DFT results

## clean GaAs(110), etch step *AsH2 + *AsH → *As + AsH3(g) (AsH3 forming from AsH2 and a neighbouring AsH; once the site has reacted with 3 HBr), cell area 1.35 nm²
HSE06-D3(BJ)//r2SCAN+rVV10 results
remark: not checked against measurements; the initial surface may have a lower form; the product's form varies between like surfaces
E(TS) − E(adsorbed products): 0.20 eV

## CH3CHCH2* → CH2CHCH2* + H* on Rh(100)
harmonic transition-state theory on RPBE//rev-vdW-DF2 results
log10 k_f(200 °C) in s⁻¹: 10.2
log10 k_f(300 °C) in s⁻¹: 10.6
log10 k_f(400 °C) in s⁻¹: 10.9
base-10 logarithm of the per-site reverse rate constant in s⁻¹ at 300 °C and unit coverages: 7.8
log10 of the reactive sticking coefficient at 300 °C: -3.0

## 3C-silicon carbide (F-43m), Si-site W, 3C polytype, charge +1, spin 1/2, about D2d symmetry, nucleus: Si with 4 C at 1.88 to 1.89 Å, 5.34 Å from the atom with the most spin, mean of 8 alike
r2SCAN on HSE06 geometries results
remark: the isotropic part lacks core polarization
isotropic hyperfine constant a(²⁹Si): -2.10 MHz
²⁹Si anisotropic HFCC A_aniso (A∥ = A_iso + 2A_aniso): -0.10 MHz

## H interstitial in amorphous In-Ga-Mg-O (In:Ga:Mg = 1:1:1), independent structural model 4 with 154 atoms
DD-PBE0 + transition-state theory with r2SCAN prefactors results
remark: a learned potential made the glass; the activation energy is too high, to judge by measurements on In-Ga-Zn oxides
base-10 logarithm of the defect diffusivity in cm²/s at 100 °C in the +1 charge state: -20.1
base-10 logarithm of the defect diffusivity in cm²/s at 200 °C in the +1 charge state: -15.9
base-10 logarithm of the defect diffusivity in cm²/s at 300 °C in the +1 charge state: -13.2
base-10 logarithm of the defect diffusivity in cm²/s at 400 °C in the +1 charge state: -11.3

## HZO (HfZrO4) (Pc), complex of Hf-site Mg and a vacant O site, on the O sublattice with 2 Hf and 1 Zr neighbours, average bond length 2.11 Å, total magnetization 0 μB for q = +2 and 1 μB for q = +1
r2SCAN meta-GGA results
remark: one charge is never the lowest (negative U); one vibration describes it poorly; from an extrapolated curve; such values missed their lab check
S_HR in charge state +2, from the geometry of charge state +1: 36
S_HR in charge state +1, from the geometry of charge state +2: 150

## CaF2 (Fm-3m), interstitial Ag, in the growth that favours it most, with chemical potentials relative to the elements of 0 eV for Ag
r2SCAN with HSE06 band edges results
remark: a lower state may be missing; an unsure finite-size correction; not checked against measurements
formation energy in the +2 charge state with the Fermi level at the valence band maximum: -3.21 eV

## amorphous In-Ga-Zn oxide (In:Ga:Zn = 2:3:1), O atom (neighbours Zn at 1.93 Å (which has 4 O), In at 2.08 Å (4 O), In at 2.10 Å (5 O); 2.38 Å from the defect) at an O vacancy holding two H (charge 0; as two H on metals; the missing O was bonded to 2 In and 1 Ga; nearest metals Ga at 1.8 Å, In at 2.1 Å, In at 2.5 Å, Ga at 3.0 Å and Zn at 3.0 Å)
LAK on r2SCAN geometries results
remark: such values missed their lab check; a learned potential made the glass
¹⁷O quadrupole coupling constant (C_Q): 4.29 MHz
asymmetry parameter η of the electric field gradient tensor: 0.22

## orthorhombic hafnium oxide (HfO2) (Pca21), complex of O-site N and Hf-site Zr, charge 0, spin 1/2, on the O site with 3 Hf at a mean 2.10 Å, about C1 symmetry, nucleus: O with 4 Hf at 2.13 to 2.24 Å, 2.78 Å from the atom with the most spin
PBEsol on HSE06 geometries results
remark: the electron may be partly the host's own
¹⁷O isotropic hyperfine coupling constant: -8.29 MHz
anisotropic ¹⁷O hyperfine coupling constant b (A∥ = a + 2b): -4.70 MHz
oxygen-17 quadrupole coupling constant (QCC): -1.55 MHz
spin-up minus spin-down electron count in the atom's Voronoi cell: 0.029 electrons

## fluorinated bixbyite-type Y2O3(111) with 3.1 F atoms/nm² in bridge sites, Mo atom (in ClMoO2; bonded to 2 O and Cl, and to O of the surface) of reacted MoO2Cl2 (split into ClMoO2 (on O and Y) and Cl (on Y)), areal coverage of 0.52 per square nanometer
r2SCAN+rVV10 results
remark: other products may be lower
Mo-O bond length (min): 1.68 angstrom
longest Mo-O bond distance: 1.72 angstrom
d(Mo–Cl): 2.25 angstrom
Mo–O(surf) bond length: 1.82 angstrom
height along the surface normal, measured from the adsorbate-free slab's topmost heavy atom: 1.5 angstrom

## the third transition state in the aqueous cleavage of the Si-Si bond of SiF3-Si(SiH3)(GeH3)2 (a cluster model of SiGe) by OH⁻, 3 further explicit waters, etchant at 1 mol/L, associative path; at this point: H transfer
ωB97M-V/SMD//B3LYP-D4 results
intrinsic atomic orbital partial charge on the central silicon atom: 2.09 e
IAO atomic charge on the departing Si atom: -0.42 e

## antipolar orthorhombic (Pbca) HfO2 doped with 6.25 cat.% Ag, charge-compensated by oxygen vacancies on 4.69% of the O sites, fully relaxed, single Hf30Ag2O61 SQS
DFT (PBEsol) results
remark: not checked against measurements
energy difference from the polar Pca2_1 phase, E − E(Pca2_1): -11.9 meV per formula unit

## Ca atom dissolved interstitially in amorphous Zr2Al2O7, charge state q = +2, electron chemical potential at midgap, average over the cells' most stable sites
r2SCAN+rVV10 on r2SCAN geometries results
remark: not checked against measurements; a learned potential made the glass
solution energy relative to bulk Ca: -4.15 eV
solution energy with a gas-phase Ca atom as reference: -6.39 eV